Computed values

Calculations on antipolar orthorhombic (Pbca) HfO2 with Mg on 3.12% of the cation sites and compensating vacancies on 1.56% of the O sites (clamped to the polar phase's (001) plane at -2% biaxial strain, in its own lowest orientation, one quasi-random Hf31MgO63 cell) with HSE06 on r2SCAN+rVV10 geometries (remark: not checked against measurements) yield a relative energy with respect to the ferroelectric Pca2_1 film of -53.0 meV per formula unit.
With rev-vdW-DF2//r2SCAN+rVV10, we obtain for the removal of one surface atom as Al(g) on O/Al(111) with 14.5 O atoms nm⁻² adsorbed on the originally clean surface (0.83 nm² cell) (remark: not checked against measurements; an upper bound) an energy required for removal at the least strongly held site found, any ligands being taken from the surface of 5.58 eV.
With DFT-HSE06, we obtain for H on O's site in ZrO2 (P42/nmc) (remark: this charge state isn't settled) a H–Zr nearest-neighbour bond length for charge -3 of 1.92 Å and a distance of the H atom from the lattice site, charge -3 of 1.28 Å.
With RPBE ΔSCF on r2SCAN+rVV10 geometries, we obtain for a C atom (bonded to H and 2 C, and to W of the surface) of intact adsorbed acetylacetone (enol) on clean W(110) surface (coverage 0.88 per nm²) (remark: not checked against measurements) a core-level C 1s binding-energy shift (relative to C bonded to H and 2 C in gaseous Hacac, after adding the adsorbate-free surface's work function) of -1.26 eV.
Calculations on IrH → Ir + H (gas phase) with ωB97M-V//ωB97X-D3(BJ) (remark: not checked against measurements; includes a large, rough spin-orbit shift) yield an energy required to break the bond at T = 0 K of 3.03 eV.
With HISS, we obtain for interstitial H near the Si(110)/SiO2 interface (0.2 Å into the Si from interface 1, bonded to 1 Si at charge +1, bonded to 1 Si at charge -1) (remark: one site in one model; one charge is only metastable; the same calculation in HSE06 missed its lab check) a thermodynamic charge-state transition energy (+1/0) from the top of the silicon valence band of 1.62 eV.
With DFT-HSE06, we obtain for Pca2₁ HfO2 with Lu on 3.12% and Ta on 3.12% of the cation sites (stress-free, one quasi-random Hf30LuTaO64 cell) (remark: not checked against measurements) a theoretical VBM–CBM gap (counting any defect levels) of 5.41 eV.
Calculations on In_Ni in NiAl(110) (Al/Ni-terminated, site depth 2.1 Å) with BEEF-vdW on rescaled rev-vdW-DF2 geometries (remark: the same calculation in rev-vdW-DF2 missed its lab check on pure metals; metastable, as a structure with a displaced host atom lies over 1 eV lower) yield a ΔE for host + InH3(g) → host with In replacing one Ni + 3/2 H2(g) + Ni(s, ferromagnetic) of 0.76 eV and a ΔE_seg (this site minus the equivalent site at 4.2 Å depth) of -0.55 eV.
Calculations on TaI5* + AlCl3* → AlCl3I* + TaI4* on Al3Ta(110) (Al termination) with optB88-vdW//rev-vdW-DF2 (remark: the same calculation in rev-vdW-DF2 missed its lab check; close to its periodic image, so may depend on the cell's size; further bonds break past the saddle) yield an E_TS − E_IS, with the reactants adsorbed separately as the initial state of 0.60 eV.
With binary-encounter-Bethe (BEB) theory on Hartree-Fock orbitals with an ωB97M-V threshold, we obtain for gaseous MnCp2 (name: bis(cyclopentadienyl)manganese) (remark: not checked against measurements; its ionization threshold is unsure; Hartree-Fock's electronic state may differ from DFT's; a ground state's spin is unsure) a total electron impact ionisation cross-section at 8 eV of 0.535 Å², a total electron impact ionisation cross-section at 10 eV of 1.50 Å², a total electron impact ionisation cross-section at 12 eV of 2.96 Å², a total electron impact ionisation cross-section at 15 eV of 5.21 Å², a total electron impact ionisation cross-section at 20 eV of 10.1 Å² and a total electron impact ionisation cross-section at 30 eV of 17.6 Å².
With DFT-r2SCAN, we obtain for Ni at the Σ19 (116)[1-10] symmetric tilt grain boundary in bcc Mo (substituting on the most compressed Mo site, one solute atom per 0.61 nm²) (remark: this method missed its lab check) a solute binding energy relative to a substitutional site in bulk Mo, negative if bound of -1.76 eV.
With ωB97X-D3(BJ), we obtain for gaseous SiCl2⁻ (doublet, anion of: silicon dichloride) a Si(center)–Cl(ligand) distance of 2.208 Å and a θ_Cl-Si-Cl of 98 °.
With DD-PBE0 on HSE06 geometries, we obtain for Ge on N's site in β-Si3N4 (P63/m) (charge -2, spin 1/2, on the N site with 3 Si at a mean 1.74 Å, about Cs symmetry, nucleus: Si with 4 N at 1.67 to 1.74 Å, 3.05 Å from the atom with the most spin, mean of 2 alike) (remark: this charge is never the stable one; the isotropic part lacks core polarization) an isotropic part of the ²⁹Si hyperfine tensor of -111 MHz and a b(²⁹Si) (A∥ = a + 2b) of -5.95 MHz.
With r2SCAN-D4/SMD//B3LYP-D4, we obtain for the SiON wet-etch step in which HF and H3O⁺ jointly cleave the Si-O bond of the model cluster SiF3-OSi(NH2)3 in water (3 further explicit waters, etchant at 1 mol/L, its parts already together, associative path) (remark: this method missed its lab check; in ωB97M-V/SMD it lies below a neighboring minimum, so is no barrier from that side) a free energy of the H-transfer transition state TS3 relative to the isolated reactants at 25 °C of -54.7 kJ mol⁻¹.
Calculations on Na on Ga's site in beta-Ga2O3 (C2/m) (charge -1, spin 1/2, on the Ga site with 6 O at a mean 2.00 Å, about C1 symmetry, nucleus: Ga with 4 O at 1.81 to 1.90 Å, 1.9 Å from the atom with the most spin) with DD-PBE0 on HSE06 geometries (remark: the isotropic part lacks core polarization) yield an A_iso(⁶⁹Ga) of -79.8 MHz and a Ga-69 dipolar hyperfine constant A_dip (A∥ = A_iso + 2A_dip) of -1.89 MHz.
With LAK on r2SCAN geometries, we obtain for an O atom (bonded to 1 Ga and 2 Zn; 2.81 Å from the defect) at an O vacancy holding one H (charge +1; as H on metal; the missing O was bonded to 3 Ga; nearest metals Ga at 1.7 Å, Ga at 2.0 Å, Ga at 2.7 Å, Zn at 3.2 Å and Zn at 3.2 Å) in amorphous gallium-zinc oxide (1:1 Ga:Zn) (remark: such values missed their lab check; a learned potential made the glass; the sign means little, as η is near 1) a nuclear quadrupole coupling constant C_Q of ¹⁷O of 4.43 MHz.